* ordered TiTaS$_{2.5}$Se$_{1.5}$ (space group P3m1), at 3 GPa: HSE06+D3(BJ) DOS within ~0.4 eV of E$_{F}$ 0.284 states/eV per atom